Calculations on an ordered monolayer of the carboxylic acid C13H26O2 (R-COOH → RCOO* + ½ H2, R = dodecyl) on bare Mo(110) surface (coverage 4.09 molecules nm⁻², 2 per surface cell) with BEEF-vdW on rev-vdW-DF2 geometries (remark: this kind of calculation missed its lab check; such changes were mostly too negative; a carboxylate has bent over, and binds through its carbon too) yield a change in work function on coating of -0.65 eV.
Calculations on gaseous TiCl⁻ (triplet, anion of: titanium monochloride) with PBE0-D3(BJ)//ωB97X-D3(BJ) (remark: the singlet is spin-contaminated, so the true gap is probably about twice this) yield an electronic energy of the singlet relative to the triplet of 0.47 eV.
Calculations on the Ru(CH3C(CH)CHC(CH2)CH3) surface species on the (10-15) facet of Ru with rev-vdW-DF2 (remark: this method missed its lab check) yield a formation energy (against Ru(s), CH4(g) and H2(g)) of 4.02 eV.
Calculations on the gas-phase reaction In(OEt) → InH + MeCHO with CCSD(T)//PBE0-D3(BJ) (remark: not checked against measurements) yield a reaction enthalpy at 298 K of 162.9 kJ/mol.
With ωB97X-D3(BJ), we obtain for Mo(CO)5 + SiH2Cl2 → Mo(SiH2Cl)Cl(CO)5 (gas phase, oxidative addition) a Hirshfeld charge on the Mo in the first reactant of 0.27 e, a Si-Cl distance (reacting bond in the second reactant) of 2.04 Å, a Si-Cl Mayer bond order (reacting bond in the second reactant) of 1.18 and a Hirshfeld charge on the Si in the second reactant of 0.35 e.
Calculations on (Lu, Ta)-codoped t-HfO2 (P42/nmc) with dopants on 6.25% and 6.25% of cation sites, respectively (zero pressure, one Hf28Lu2Ta2O64 SQS) with HSE06 (remark: the same calculation in r2SCAN+rVV10 missed its lab check; the tetragonal cell is distorted, and is tetragonal only on average; functionals disagree widely) yield a mean static permittivity (at fixed strain) of 41.2, a lowest principal static permittivity (at fixed strain) of 19.0, a middle principal static permittivity (at fixed strain) of 46.6 and a highest principal static permittivity (at fixed strain) of 58.0.
With optB88-vdW on rev-vdW-DF2 geometries, we obtain for an ordered monolayer of the phosphonic acid C18H39O3P (R-PO(OH)2 → RPO3H* + ½ H2, R = octadecyl) on bare Ag(111) (4.63 molecules per nm², 1 per cell) (remark: this kind of calculation missed its lab check; such changes were mostly too negative; noisy by about 0.05 eV) a change in work function on coating of -0.76 eV.
Calculations on V_Be in wurtzite beryllium oxide in P6_3mc, no. 186 (lowest-energy structure taken separately for each charge) with HSE06 (remark: not checked against measurements) yield a change in formation energy at a hydrostatic volume change of -1.5% (charge -1, Fermi level at the valence band top) of 71 meV, a change in formation energy at a hydrostatic volume change of +1.5% (charge -1, Fermi level at the valence band top) of -79 meV, a change in formation energy at -2% biaxial strain in the (001) plane (charge -1, Fermi level at the valence band top) of 238 meV, a change in formation energy at +2% biaxial strain in the (001) plane (charge -1, Fermi level at the valence band top) of -402 meV, a change in formation energy at -1% strain under uniaxial stress along [100] in the most favourable orientation (charge -1, Fermi level at the valence band top) of 53 meV and a change in formation energy at +1% strain under uniaxial stress along [100] in the most favourable orientation (charge -1, Fermi level at the valence band top) of -75 meV.
With r2SCAN on HSE06 geometries, we obtain for the (Zn_Si–Zn_Si) defect complex in silicon (charge -1, spin 1/2, about C2h symmetry, nucleus: Si with 4 Si at 2.34 to 2.36 Å, 2.34 Å from the atom with the most spin, mean of 4 alike) (remark: probably depends on the cell's size) a net spin on the atom (in its Voronoi cell) of 0.014 electrons.
With ωB97M-V/SMD//B3LYP-D4, we obtain for the aqueous reaction H3PO4 + Zn(OH)(OIn(OH)2(H2O))(H2O)2 → P(O)(OH)2(OIn(OH)2(H2O)) + Zn(OH)2(H2O)2 (undissociated molecules at 1 mol/L in pure water, no explicit solvent) (remark: checked against only a few measurements) a Gibbs energy of reaction at 25 °C of 14.2 kJ/mol and an electronic energy of reaction of 24.5 kJ/mol.
With HSE06 on r2SCAN+rVV10 geometries, we obtain for α-PbO2-type TiO2 with 1 Y for Ti and 1 Cl for O in 8 formula units (lowest arrangement found, stress-free, space group P1) (remark: not checked against measurements; the α-PbO2-type cell is partly reconstructed; functionals give different forms of the α-PbO2-type cell; the α-PbO2-type cell's phonons weren't tested) a computed band gap of 4.1 eV.
With binary-encounter-Bethe (BEB) theory on Hartree-Fock orbitals with an ωB97M-V threshold, we obtain for gaseous GaEt2 (name: diethylgallium) (remark: not checked against measurements) an electron-impact ionization rate coefficient (Maxwellian electrons, kT = 2 eV) of 8.7e-16 m³/s, an electron-impact ionization rate coefficient (Maxwellian electrons, kT = 3 eV) of 4.6e-15 m³/s, an electron-impact ionization rate coefficient (Maxwellian electrons, kT = 5 eV) of 2.4e-14 m³/s and an electron-impact ionization rate coefficient (Maxwellian electrons, kT = 10 eV) of 1.1e-13 m³/s.
Calculations on a Zn atom (bonded to 4 O; 2.27 Å from the defect) at interstitial H (charge -1; as H on metal; nearest metals In at 1.8 Å, Zn at 1.9 Å, Zn at 2.1 Å, Zn at 2.3 Å and In at 3.2 Å) in a-InGaZnO4 (cooling rate 3 K/ps) with HSE06 on r2SCAN geometries (remark: such values missed their lab check; a learned potential made the glass; usually not the lowest form at this charge; includes a lasting rearrangement of the glass; the sign means little, as η is near 1) yield a quadrupole coupling C_Q of ⁶⁷Zn of -22.5 MHz.
With rev-vdW-DF2, we obtain for the reaction Si3H8* → SiH3SiH2SiH2* + H* on Si/Ti-terminated C54-TiSi2(131) (axes a < b < c) (remark: it probably has a faster way to split) a Si-H distance in the transition state (breaking bond) of 1.93 Å, a magnitude of the transition state's imaginary frequency (rigid slab) of 445 cm-1, a net Bader charge on the adsorbate in the transition state of -1.19 e and a zero-point correction to the forward barrier of -0.09 eV.
Calculations on the reaction O-H* + Mo(C6H6)2 → O-Mo(C6H6)(C6H6·H)* at a full inhibitor layer of bis(dimethylamino)dimethylsilane (bound by SiMe2(NMe2)2 + H* → SiC4H12N* + C2H7N; 2.1 per nm²), less one molecule per cell, on non-crystalline SiO2 with 4.1 surface OH groups per square nanometer (in-plane cell area 1.45 nm²) with r2SCAN+rVV10 (remark: a spectator ligand has slipped on or left its metal; one patch of a glass that a learned potential made; the reference layer relaxed to a lower form; the slab has a lower form) yield a Bader charge of the reacting O atom at the transition state of -1.45 e, a Bader charge of the reacting H atom at the transition state of 0.19 e, a Bader charge of the reacting Mo atom at the transition state of 1.18 e and a Bader charge of the reacting C atom at the transition state of -0.12 e.
Calculations on substitutional Y on the In site at the (111) intrinsic stacking fault in cubic indium arsenide in F-43m, no. 216 (defect charge of 0) with PBEsol on rescaled r2SCAN geometries (VASP) (remark: not checked against measurements) yield a segregation energy (on the site nearest the fault plane, negative if bound) of -0.116 eV.
With rev-vdW-DF2//r2SCAN+rVV10, we obtain for the reaction MoO2Cl2 → MoO2Cl* + Cl* at a full inhibitor layer of pyridine (bound by pyridine → C5H4N* + ½ H2; 4.7 per nm²), less one molecule per cell, on clean Cu(111) surface (in-plane cell area 1.48 nm²) (remark: not checked against measurements; the inhibitors move aside, over an unknown barrier) a transition-state energy (relative to the separated reactants) of -0.73 eV, an activation barrier (from the adsorbed state) of 0.37 eV, a shift of the transition-state energy by the inhibitor (inhibited less uninhibited surface, each at its best site) of 0.03 eV and a reaction energy (from the separated reactants to the adsorbed products) of -1.33 eV.
Calculations on Be-doped wurtzite ZnO with Be on 4.17% of cation sites (zero pressure, one Zn46Be2O48 SQS) with r2SCAN+rVV10 (remark: not checked against measurements) yield a longitudinal sound speed along c at open circuit of 6.61 km/s.
Calculations on the reaction SiMe3(NEt2) → C7H18NSi* + H* (by C-H scission, on the surface's metal atoms; SiMe3(NEt2) = (diethylamino)trimethylsilane) on clean (100)-oriented TiN surface (in-plane cell area 1.16 nm²) with optB88-vdW//r2SCAN+rVV10 (remark: r2SCAN+rVV10 missed its lab check on barriers) yield an activation barrier (from the adsorbed state) of 1.81 eV and a transition-state energy (relative to the separated reactants) of 0.81 eV.
With HSE06, we obtain for W_Ge in cristobalite-like germanium diselenide in I-42d, no. 122 (remark: spin-orbit coupling matters here, and is left out; less sure for a partly filled d or f shell; a charge may not be stable; the host's gap may be too narrow) a transition level above valence band (+2/+1) of 0.10 eV and a transition level below conduction band (+2/+1) of 2.37 eV.
Calculations on the etch step *Zr + *OH + HF(g) → *Zr-F + H2O(g) (HF turning OH into H2O) on hydroxylated monoclinic ZrO2(001), with 7.5 bridging OH per nm² (1.07 nm² cell) with RPBE//r2SCAN+rVV10 (remark: not checked against measurements; a better way to the gas may need less) yield an overall barrier (largest rise from any state to a later one, desorption included) of 0.16 eV.
Calculations on Al in Fm-3m (in shear on (111) along [-1-12], other stresses relaxed) with RPBE (remark: past the first instability in r2SCAN) yield a true shear stress (at 17.5% shear strain) of 4.40 GPa, a true shear stress (at 21% shear strain) of 4.65 GPa, a true shear stress (at 22.4% shear strain) of 4.66 GPa, a true shear stress (at 24.5% shear strain) of 4.62 GPa and a true shear stress (at 28% shear strain) of 4.41 GPa.
With HSE06 + one-dimensional multiphonon theory, we obtain for interstitial Ag in beta-Si3N4 in P63/m (net spin 0 μB at charge +1 and 1 μB at charge 0) (remark: from an extrapolated curve; other routes probably dominate; such values missed their lab check badly, and real capture can be far faster) a direct multiphonon capture cross-section at 300 K (electron capture at charge +1) of 4e-15 cm², a direct multiphonon capture cross-section at 150 K (electron capture at charge +1) of 7.3e-15 cm², a direct multiphonon capture cross-section at 450 K (electron capture at charge +1) of 3.1e-15 cm², a direct multiphonon capture coefficient at 300 K (electron capture at charge +1) of 5.6e-08 cm³/s and an activation energy of the capture cross-section near 300 K (electron capture at charge +1) of -0.02 eV.
With r2SCAN-D4//PBE0-D3(BJ), we obtain for the gas-phase reaction Rh(dmap)3 + NH3 → Rh(NH2)(dmap)2 + Hdmap (dmap: 1-dimethylamino-2-propoxo) (remark: not checked against measurements) a reaction enthalpy at 298 K of 68.1 kJ/mol.
Calculations on O on C's site next to P on Si's site in 4H-SiC in P63mc (4H polytype, charge +1, on the Si site with 4 C at 1.88 to 1.89 Å and the C site with 4 Si at 1.88 to 1.90 Å, atom: P with 3 C at 1.84 to 1.85 Å, part of the defect) with r2SCAN yield a Bader charge of P (ground state) of 1.34 e.
Calculations on the gas-phase reaction W(NEtMe)5 → WH(NEtMe)4 + MeN=CHMe with transition-state theory on PBE0-D3(BJ) (remark: not checked against measurements) yield a log10 of the high-pressure rate constant in s⁻¹ (200 °C) of -0.8, a log10 of the high-pressure rate constant in s⁻¹ (300 °C) of 1.6 and a log10 of the high-pressure rate constant in s⁻¹ (400 °C) of 3.3.
Calculations on gaseous SiF2(NiPr2)⁻ (singlet, anion of: (diisopropylamido)difluorosilicon) with ωB97X-D3(BJ) yield a Si-F distance (center to ligand) of 1.691 Å, a Si-N distance of 1.793 Å, a F-Si-F angle of 94 degrees and a F-Si-N angle of 98 degrees.
With B2GP-PLYP-D3(BJ)//ωB97X-D3(BJ), we obtain for the gas-phase dissociative electron attachment e⁻ + SnH2(PH3) → SnH(PH3) + H⁻ (remark: not checked against measurements) a thermochemical threshold energy at 0 K of 2.07 eV.
With optB88-vdW//rev-vdW-DF2, we obtain for the reaction NH* → H* + N* on Rh(111) precovered with 13.9 F per nm² (1.01 nm² cell) (remark: the same calculation in rev-vdW-DF2 missed its lab check on clean surfaces' barriers; an adsorbed atom has sunk below the surface) a reverse activation barrier from the separately adsorbed products of 0.70 eV.
Calculations on one Sc atom on free-standing pristine graphene with HSE06+rVV10 on r2SCAN+rVV10 geometries (remark: not checked against measurements; assumes that the spin changes freely) yield a barrier to pass through the sheet from where it lands of 7.76 eV.
With r2SCAN+rVV10, we obtain for a top Zr atom (originally bonded to already come out onto the surface, 6.4 Å from its site, and has 6 F) carrying 3 CH3 (the surface has 3 F fewer) on m-ZrO2(-111) fluorinated to 18.0 F per nm² (1.33 nm² cell of a rebuilt version of the surface) (remark: the surface has many rebuilt forms, and lower ones may exist; the surface is metastable, as it has a lower form) a Bader charge of the Zr atom of 2.36 e, a total Bader charge of the ligands of -1.50 e, an outward displacement of the Zr atom of -0.12 Å, a length of the Zr atom's shortest bond to the surface of 2.27 Å and a number of the Zr atom's remaining bonds to the surface of 3.
With dielectric-dependent range-separated hybrid r2SCAN, we obtain for Ge_Se in free-standing puckered monolayer GeSe (remark: the same atoms are lower as another defect; such values missed their lab check) a transition level above valence band (+1/0) of 0.31 eV, a transition level below conduction band (+1/0) of 2.35 eV, a transition level relative to the vacuum level (+1/0) of -5.21 eV, a transition level above valence band (0/-1) of 1.53 eV, a transition level below conduction band (0/-1) of 1.13 eV and a transition level relative to the vacuum level (0/-1) of -3.99 eV.